Calculated properties

Compound, Symmetry, System, Functional, Remark, Result
HfO2/SiO2/strained-Si0.5Ge0.5(001) stack (Si in-plane lattice parameter), -, "O atom (bonded to 2 Si at 1.61 to 1.70 Å with an angle of 161°; 1.7 Å from the defect's centre; at the Si0.5Ge0.5/SiO2 interface at the channel's lower face) at a Si dangling bond (backed by one Ge, one O and one Si) (charge -1; at the Si0.5Ge0.5/SiO2 interface at the channel's lower face) in a stack", r2SCAN ΔSCF on HSE06 geometries, atoms' shifts narrowly missed their lab check; one small model of the interface; the alloy is an ordered stand-in, O 1s core-level shift relative to the mean binding energy inside the defect-free amorphous SiO2 on the channel's upper face -2.22 eV
w-AlN, -, "titanium substitutional on aluminum (Ti(Al)), spin magnetic moments of 0 and 1 μB in charge states +1 and 0, respectively", DFT-HSE06, "such barriers missed their lab check, and real ones can be far lower", "non-radiative electron-capture barrier by Marcus theory, starting from charge state +1 0.40 eV; classical hole trapping barrier from configuration-coordinate potential energy curves, defect charge 0 before capture 2.37 eV; activation barrier for capture of a hole at charge 0, Marcus model 2.09 eV"
interstitial H near the interfaces of ZrO2 over SiO2 on Si(001), -, "4.9 Å on the ZrO2 side of interface 2, the first interface of SiO2 with ZrO2, bonds to 1 O (q = +1), to 3 Zr (q = -1)", HISS, one site in one model; the same calculation in HSE06 missed its lab check, energy of the +1/-1 charge transition level above the valence-band maximum of silicon 0.44 eV
HfZrO4, No. 7, "yttrium–fluorine complex (Y(Hf)–F(O)), polar orthorhombic phase, Hf and Zr in alternate (001) planes, charge 0, on the O site with 2 Hf at 2.04 to 2.13 Å and 1 Zr at 2.17 Å, atom: Hf with 6 O at 2.03 to 2.22 Å and 1 F at 2.22 Å, 2.2 Å from the defect", r2SCAN ΔSCF, "such values missed their lab check, which had only other elements; the frozen core may make Hf's shifts 10 to 20% too large", Hf 4f core-level shift (CLS) referenced to the ideal bulk crystal 0.20 eV; initial-state contribution to the Hf 4f core-level shift relative to the perfect crystal 0.18 eV; ΔEB(Hf 4f) due to final-state effects (vs. the pristine host) 0.02 eV
ZrSi2, Cmcm, interstitial Co, optB86b-vdW on r2SCAN geometries, not checked against measurements, "dissolution energy of Co, referenced to bulk Co -1.28 eV"
beta-Ga2O3, No. 12, "bromine substitutional on oxygen (Br(O)), charge +2, spin 1/2, on the O site with 3 Ga at a mean 1.91 Å, about C1 symmetry, nucleus: Br with 3 Ga at 2.48 to 2.64 Å and 2 O at 2.51 to 2.81 Å, part of the defect, 2.51 Å from the atom with the most spin", DD-PBE0 on HSE06 geometries, this charge is never the stable one; the isotropic part lacks core polarization, isotropic hyperfine coupling constant a_iso of ⁷⁹Br 349 MHz; anisotropic ⁷⁹Br hyperfine constant b (A∥ = a + 2b) 240 MHz
V_O with added N near the a-Al2O3/a-InGaZnO4 interface, -, 6.6 Å from interface 2 on the amorphous InGaZnO4 side, TASK, one site in one model; a metastable level in HSE06; the glass itself may hold the carrier; includes a wider rearrangement of the stack; its depth differs with its charge; the same calculation in HSE06 missed its lab check, +1/0 CTL referenced to the VBM of amorphous InGaZnO4 0.38 eV
cubic AlAs, -, "oxygen–beryllium complex (O(As)–Be(Al)), charge 0, C3v symmetry, local vibrational mode: the highest of 7, 2-fold degenerate", PBEsol at r2SCAN's lattice, -, harmonic frequency calculated in the 64-atom host supercell with one k-point 570 cm^-1
Ti replacing Sc at the coincidence interface between Al3Sc(111) and Ru(0001), -, "1 solute per 0.87 nm², 3:13 surface unit cell match, twist angle 16.1°, Ru strain 2.7% and 2.7%", RPBE, "the same calculation in r2SCAN missed its lab check; an idealized interface, with no sites tried inside the Ru; the conductor would break within itself first", "Rice-Wang ΔW_sep per solute, solute retained on the cleaved Ru surface (< 0 embrittling) 1.74 eV"
an O vacancy near the interface of amorphous SiO2 on monolayer MoS2, -, "4.5 Å into the amorphous SiO2 from interface 1, total charge 0, reaction: Si-Si + H2 → Si-H + H-Si", r2SCAN+rVV10, one path at one site in one model; may include a change elsewhere in the stack; only H's modes are counted; not checked against measurements, "vibrational zero-point term in the forward activation barrier for ¹H 0.073 eV; ZPE(TS) − ZPE(initial state), D isotope 0.052 eV; zero-point contribution to the barrier of the back reaction with hydrogen -0.118 eV; ΔZPE‡_rev (D) -0.084 eV; ΔZPE of reaction for H 0.191 eV; ΔZPE of reaction for D 0.135 eV"
Lu2Ni2In, Cmmm, "(010) top surface, current in that plane and perpendicular to [001], single crystal with fully diffuse surfaces, with the a axis shorter than b", r2SCAN + a Boltzmann size-effect model, not checked against measurements; its bulk resistivity comes from a calculation that missed its lab check, "film resistivity ρ at t = 5 nm, T = 295 K 14.6 μΩ cm; film resistivity ρ at t = 10 nm, T = 295 K 12.3 μΩ cm; film resistivity ρ at t = 20 nm, T = 295 K 11.2 μΩ cm"
hexagonal GaN, -, "ruthenium substitutional on gallium (Ru(Ga)), charge 0, spin 1/2, about Cs symmetry, nucleus: Ga with 4 N at 1.91 to 1.95 Å, 3.25 Å from the atom with the most spin, mean of 2 alike", PBEsol on HSE06 geometries, -, ⁶⁹Ga quadrupole coupling constant -4.62 MHz; site spin magnetisation (Voronoi-cell integration) 0.017 electrons
"hydroxylated α-Al2O3(0001), with 15.3 bridging OH per nm²", -, "C atom (in a molecule with no bond to the surface; bonded to N and 2 C; C-N 1.36 Å, C-C 1.40 to 1.41 Å) of intact adsorbed benzotriazole, coverage 0.73 per nm²", HSE06 ΔSCF on r2SCAN+rVV10 geometries, not checked against measurements, "core-level C 1s binding-energy shift (relative to C bonded to N and 2 C in gaseous benzotriazole, 1.36, 1.39 and 1.41 Å from its heavy neighbours) -1.34 eV"
amorphous In-Ga oxide (In:Ga = 1:5), -, "Ga atom (bonded to 4 O at 1.80 to 1.89 Å), defect-free, quenched sample 3", r2SCAN with semicore states, such values missed their lab check; a learned potential made the glass, ⁷¹Ga C_Q 19.1 MHz
In2O3 (amorphous), -, "In atom (bonded to 5 O; 3.18 Å from the defect) at interstitial H (charge -1; as a hydroxyl; nearest metals In at 2.6 Å, In at 2.7 Å, In at 2.9 Å, In at 3.2 Å and In at 3.2 Å)", DFT-r2SCAN, "such values missed their lab check, which had only other elements; a learned potential made the glass; metals trap two of the electrons, and in HSE06 such forms are almost never as stable as charge +1; includes a lasting rearrangement of the glass", ¹¹⁵In NQCC (C_Q) 109 MHz; EFG asymmetry parameter η 0.73
one Zr atom filling a single Pt vacancy 1.0 Å beneath the Si-terminated (011) facet of PtSi, -, cell edges b₀ < a₀ < c₀, BEEF-vdW on rescaled rev-vdW-DF2 geometries, the same calculation in rev-vdW-DF2 missed its lab check on pure metals, "formation energy of substitutional Zr on the Pt site (referenced to the elemental solids) 0.47 eV; impurity segregation energy, E(this site) − E(same site type 4.0 Å deep) -0.08 eV"
amorphous In-Ga-Zn oxide (In:Ga:Zn = 5:1:3), -, "O atom (bonded to 2 In and 2 Zn; 2.65 Å from the defect) at interstitial H (charge -1; as H on metal; nearest metals In at 2.0 Å, In at 2.0 Å, Zn at 2.6 Å, Zn at 3.0 Å and Ga at 3.2 Å)", LAK on r2SCAN geometries, such values missed their lab check; a learned potential made the glass; usually not the lowest form at this charge, electric quadrupole coupling constant C_Q of the O-17 nucleus -0.70 MHz
surface-hydroxylated m-HfO2(-111) (2.3 OH_t and 2.3 OH_br per nm²), -, "C atom (bonded to 3 H and Si; one of 6 alike) of intact adsorbed SiMe3(NHSiMe3), coverage 0.76 × 10¹⁴ cm⁻²", HSE06 ΔSCF on r2SCAN+rVV10 geometries, not checked against measurements, core-level C 1s binding-energy shift (relative to C bonded to 3 H and Si in gaseous SiMe3(NHSiMe3)) -0.28 eV
hydroxylated anatase TiO2(001) with 4.7 terminal OH/nm², -, "reaction O-Ti(OiPr)3* + O → O-Ti(OiPr)2(OCMe2)* + OH (hydrogen abstraction by a radical; following O-H* + Ti(OiPr)4 → O-Ti(OiPr)3* + iPrOH; the grafted Ti is bonded to one O and one OH of the surface), in-plane supercell area 1.28 nm²", HSE06-D3(BJ)//r2SCAN+rVV10, not checked against measurements; its electronic state is in doubt, energy of the separated products relative to the separated reactants -1.29 eV
"HfO2:Al,Mo (6.25 and 3.12 cat%, respectively) in the monoclinic P21/c phase", -, "zero external stress, random alloy modelled by one Hf29Al2MoO64 SQS", HSE06 on r2SCAN+rVV10 geometries, not checked against measurements, calculated bandgap (counting any defect levels) 3.03 eV
a-InGaZnO (In:Ga:Zn = 10:1:1), -, "H atom (neighbours In at 1.92 Å (which has 5 O), In at 2.12 Å (5 O); nearest O at 2.42 and 2.45 Å) at interstitial H (charge -1; as H on metal; nearest metals In at 1.9 Å, In at 2.1 Å, Ga at 2.3 Å, Ga at 2.6 Å and In at 2.8 Å)", DFT-r2SCAN, "such values missed their lab check, which had only other elements; a learned potential made the glass; usually not the lowest form at this charge", NQCC C_Q for ²H 0.043 MHz; EFG asymmetry parameter η 0.24
surface reaction SiCl3I_ads → SiCl3_ads + I_ads on NiSi(010) terminated by both Ni and Si atoms (axis convention b < a < c), -, -, RPBE//rev-vdW-DF2, -, transition-state energy referenced to the vapour-phase reactant 0.80 eV
Si(100)-(2×1):H with one H per dimer atom, -, "etch step (*Si)2(*SiH)SiH + HCl(g) → (*Si)2SiHCl + *SiH2 (HCl breaking the Si-Si dimer bond; doped with P; P in place of a subsurface Si, two bonds from the site), A_cell = 1.18 nm²", transition-state theory on rev-vdW-DF2//r2SCAN+rVV10, "r2SCAN+rVV10 missed its lab check on barriers; a state is metallic, and so sensitive to the k-mesh; for very heavy doping, and the dopant's effect is uncertain by about 0.1 eV", common logarithm of the rate coefficient in s⁻¹ for crossing the barrier from the adsorbed state at 25 °C -5.3; common logarithm of the rate coefficient in s⁻¹ for crossing the barrier from the adsorbed state at 250 °C 2.4
"bond-cleaving attack of HF, accompanied by HCl, on the Si–N bond of the Si3N4 cluster model Si(OH)2F-NHSiH3 in water", -, "3 additional explicit water molecules, 1 M preassociated etchant, associative pathway", ωB97M-V/C-PCM//B3LYP-D4, this method missed its lab check; ωB97M-V's Si-N barriers are far below those from measured etch rates, Gibbs energy of activation at 25 °C taken as the largest increase from the reactants or any preceding minimum 29.8 kJ/mol; base-10 logarithm of the per-bond Eyring rate in s⁻¹ at 25 °C and a pre-associated etchant concentration of 1 mol L⁻¹ 7.6